PBEsol predicts that the (100) face of V2Ni13 intermetallic in P-1, triclinic (8.5 Å thick film) has a density of states within about 0.2 eV of the Fermi level of 1.401 states/eV per atom.

r2SCAN gives a neutral S interstitial in Cd3Zn4S7 in Cm (28-atom cell, from the pure elements) a defect formation energy of 1.63 eV.

PBEsol predicts that gallium vanadate in C2/m, monoclinic (remark: without LO-TO splitting) has a top optical phonon of 942 cm⁻¹.

HSE06 predicts that barium hexafluoronickelate(IV) in R-3m, rhombohedral has a calculated band gap of 4.21 eV.